Calculated properties

| Formula | Space group | Functional | Remark | Mixing energy relative to AlPOSe3 and AlPOTe3 in the P1 structure [meV/atom] |
|---|---|---|---|---|
| AlPOTe2Se | P1, no. 1 | r2SCAN+D3(BJ) | doubtful: it includes the strain energy of another functional's geometry | 4.788 |